First-principles data

When AlAs$_{3}$In$_{4}$Sb$_{2}$ (C2, no. 5) is calculated with PBE, the average nearest-neighbor distance around Sb (CN = 4) is 2.809 Å and the average nearest-neighbor distance around As (CN = 4) is 2.661 Å.
We ran PBEsol on Al$_{5}$AsGaSb$_{5}$ (Pm, no. 6) and found that its average nearest-neighbor distance around Sb (CN = 4) is 2.657 Å and its average nearest-neighbor distance around As (CN = 4) is 2.525 Å.
We ran PBE on AlIn$_{3}$P$_{2}$Sb$_{2}$ (Pmm2, no. 25) and found that its average nearest-neighbor distance around Sb (CN = 4) is 2.777 Å.
We ran r2SCAN on AlAs$_{4}$Ga$_{4}$Sb (Cm, no. 8) and found that its average nearest-neighbor distance around Sb (CN = 4) is 2.610 Å and its average nearest-neighbor distance around As (CN = 4) is 2.468 Å.
We ran r2SCAN on B$_{5}$GaSb$_{6}$ (Cm, no. 8) and found that its average nearest-neighbor distance around Sb (CN = 4) is 2.340 Å.
When As$_{4}$In$_{6}$PSb (Cm, no. 8) is calculated with PBE, the average nearest-neighbor distance around Sb (CN = 4) is 2.824 Å and the average nearest-neighbor distance around P (CN = 4) is 2.615 Å.
When Al$_{4}$AsPSb$_{2}$ (Pmm2, no. 25) is calculated with PBEsol, the average nearest-neighbor distance around Sb (CN = 4) is 2.625 Å.
We ran PBEsol on Al10Sb5PAs4 (P1) and found that its average nearest-neighbor distance around Sb (CN = 4) is 2.645 Å.